{"formula": "non-crystalline In–Ga–Zn oxide with [In]:[Ga]:[Zn] = 1:3:6", "case": "Zn atom (bonded to 4 O at 1.91 to 2.06 Å), defect-free quenched configuration #8", "xc": "r2SCAN with semicore states", "remark": "such values missed their lab check; a learned potential made the glass", "C_Q(⁶⁷Zn) [MHz]": -23.1}
{"formula": "amorphous Ga-Zn mixed oxide with a molar Ga-to-Zn ratio of 1:5", "case": "Zn atom (bonded to 4 O; 2.80 Å from the defect) at interstitial H (charge -1; as H on metal; nearest metals Zn at 1.6 Å, Zn at 1.7 Å, Zn at 2.8 Å, Zn at 3.1 Å and Zn at 3.2 Å)", "xc": "LAK on r2SCAN geometries", "remark": "such values missed their lab check; a learned potential made the glass; usually not the lowest form at this charge; includes a lasting rearrangement of the glass", "C_Q(⁶⁷Zn) [MHz]": 27.7}
{"formula": "non-crystalline In–Ga–Zn oxide with [In]:[Ga]:[Zn] = 2:1:3", "case": "Zn atom (bonded to 4 O at 1.95 to 2.05 Å), defect-free quenched configuration #3", "xc": "LAK on r2SCAN geometries", "remark": "such values missed their lab check; a learned potential made the glass", "C_Q(⁶⁷Zn) [MHz]": -17.7}
{"formula": "amorphous In-Zn oxide (In:Zn = 1:2)", "case": "Zn atom (bonded to 5 O; to 4 O without the defect; 2.68 Å from the defect) at an O vacancy (charge +2; the missing O was bonded to 2 In and 2 Zn; nearest metals Zn at 2.2 Å, In at 2.5 Å, In at 2.6 Å, Zn at 2.7 Å and Zn at 3.1 Å)", "xc": "LAK on r2SCAN geometries", "remark": "such values missed their lab check; a learned potential made the glass", "C_Q(⁶⁷Zn) [MHz]": -22.7}
{"formula": "amorphous Ga-Zn mixed oxide with a molar Ga-to-Zn ratio of 1:2", "case": "Zn atom (bonded to 4 O; 3.02 Å from the defect) at an O vacancy holding one H (charge +1; as H on metal; the missing O was bonded to 3 Ga; nearest metals Ga at 1.8 Å, Ga at 1.9 Å, Ga at 2.5 Å, Zn at 3.4 Å and Zn at 3.6 Å)", "xc": "LAK on r2SCAN geometries", "remark": "such values missed their lab check; a learned potential made the glass; includes a lasting rearrangement of the glass", "C_Q(⁶⁷Zn) [MHz]": 11.4}
{"formula": "non-crystalline In–Ga–Zn oxide with [In]:[Ga]:[Zn] = 1:1:2", "case": "Zn atom (bonded to 4 O at 1.91 to 2.13 Å), defect-free quenched configuration #8", "xc": "LAK on r2SCAN geometries", "remark": "such values missed their lab check; a learned potential made the glass", "C_Q(⁶⁷Zn) [MHz]": 25.6}